DFT results

| formula | system | theory | remark | result |
|---|---|---|---|---|
| complex of one oxygen vacancy and 2 fluorine atoms near the m-HfO₂(001)/a-SiO₂ interface | 2.0 Å deep in a-SiO₂, measured from interface 1 | HISS | one site in one model; not checked against measurements | binding energy (positive if bound) relative to 2 free F atoms (Fermi level at the VBM of monoclinic HfO2) 2.47 eV; binding energy (positive if bound) relative to 2 free F atoms (Fermi level at mid-gap of monoclinic HfO2) 8.99 eV |
| an O vacancy with added 2 F near the interface of orthorhombic Hf0.5Zr0.5O2(100) on amorphous Al2O3 | 0.7 Å into the amorphous Al2O3 from interface 1 | DFT-HSE06 | one site in one model; a lower structure may be missing; not checked against measurements | E_bind(2 F) referenced to free atoms, positive for binding, q = +2 for both initial and final states 5.93 eV; binding energy (positive if bound) relative to 2 free F atoms (Fermi level at the VBM of orthorhombic Hf0.5Zr0.5O2) 5.93 eV; binding energy (positive if bound) relative to 2 free F atoms (Fermi level at mid-gap of orthorhombic Hf0.5Zr0.5O2) 8.56 eV |
| O vacancy with added 2 F near the interface of SiO₂ on 4H-SiC(112̄0) | 0.6 Å deep in a-SiO₂, measured from interface 1 | HISS | one site in one model; includes a wider rearrangement of the stack; its rebonding leaves an atom further out short of a bond; not checked against measurements | E_bind(2 F) referenced to free atoms, positive for binding, q = +1 for both initial and final states 8.53 eV |
| As vacancy with 2 added F near the interface of Al₂O₃ on Ga-terminated GaAs(001) | 1.7 Å deep in GaAs, from interface 1 at its cation-terminated top (001) face bordering Al₂O₃ | HISS | one site in one model; the defect moves or rebonds away from this site; includes a wider rearrangement of the stack; a lower state of another sort isn't counted; not checked against measurements | E_bind(2 F) referenced to free atoms, positive for binding, q = +1 for both initial and final states 10.02 eV; binding energy vs. 2 free F atoms (bound if > 0), Fermi energy at the valence-band maximum of GaAs 10.02 eV; binding energy relative to 2 free F atoms (positive if bound), Fermi level at mid-gap of GaAs 10.02 eV |